Simulation summary

Task: estimate the DD-RSH-CAM result for Ca-site Au in fluorite CaF₂.
Answer: distance from the Au atom to its nearest neighbour, F (charge 0) 2.16 Å, displacement of the Au atom from the lattice site (charge 0) 0.00 Å, distance from the Au atom to its nearest neighbour, F (charge -1) 2.55 Å, displacement of the Au atom from the lattice site (charge -1) 0.00 Å, distance from the Au atom to its nearest neighbour, F (charge -3) 2.84 Å and displacement of the Au atom from the lattice site (charge -3) 1.10 Å